Simulation summary

NaMgAuF6 (space group P312) by HSE06 -> formation energy -2.08 eV per atom
ordered Hg0.2Zn0.8S0.6Se0.4 (space group R3m) by PET-OMAD-S (machine-learned potential) -> bulk modulus 65 GPa
Hf2Ti2Al3 (space group P6/mmm) by HSE06 -> density of states within about 0.4 eV of the Fermi level 0.403 states/eV per atom, shear modulus (Hill average) 98.04 GPa, Young's modulus (Hill average) 232.4 GPa, elastic constant C11 255.3 GPa, elastic constant C12 52.20 GPa, elastic constant C13 66.44 GPa
NiCN2 (space group P-6m2), at 4 GPa by B3LYP -> net magnetic moment 0.00 μB per atom